Calculated properties

| compound | method | smallest cross-interface atomic separation [Å] | potential step due to the interface dipole [eV] |
|---|---|---|---|
| P6/mmm TiB2(0001) on Cmcm Ta3N5(001) | r²SCAN+rVV10 | 1.98 | 1.73 |